crystal	space group	case	theory	remark	result
AlGaIn2N4	Amm2	+1% uniaxial strain along [100]	B3PW91	-	strong optical absorption onset E_onset at 10 μm⁻¹ 3.225 eV; reflectance R at λ = 589 nm 18.31 %; RI at 589 nm 2.496; imaginary part of the refractive index at 589 nm 0.007; RI at 193 nm 2.620; imaginary part of the refractive index at 193 nm 0.756
manganese mononitride	I4/mmm	+1% biaxial strain in the (100) plane	r2SCAN	-	magnetic moment per atom 0.0 Bohr magnetons per atom
C10H20MgO12	P-1	-	rVV10	doubtful	hole effective mass (harmonic mean over directions) 4.319 m_0
Ni4CuAl3	Pmmm	-	PBEsol	doubtful: it relaxed to a cell whose proportions differ from the given one's by over 8%	calculated band gap 0.0 eV
Pt3Ni	P4/mmm	+1.6% uniaxial strain along [001]	AM05	-	magnetic moment per atom 0.4 Bohr magnetons per atom
Ba2SrAs2	P-3m1	-	PBEsol	doubtful: the gap is so narrow that the bands may be inverted	hole effective mass (harmonic mean over directions) 0.275 m_0
VMg4O5	I4/m	spins parallel	PBEsol+SOC	-	magnetic moment per atom 0.3 Bohr magnetons per atom
Sn2CdSe2Te	Cmc21	on the lattice of PbSn2Se2Te	PBEsol	-	⟨dNN⟩ 2.869 Å; average distance from the Cd site to its 6 nearest neighbors 3.043 Å
InRhNbLi	F-43m	on the lattice of LiNbRhAl	HSE06	-	bulk modulus K 230 GPa
NbSc2As3	I4/mmm	-	HSE06	doubtful: it includes the strain energy of another functional's geometry	formation energy from the elements -1.2 eV per atom
antiperovskite AlLu3C	Pm-3m	-	HSE06	-	electronic density of states near the Fermi level (within about 0.2 eV) 0.088 states/eV per atom
Ba2IrZnO6	Fm-3m	-	PBEsol	-	magnetic moment per atom 0.3 Bohr magnetons per atom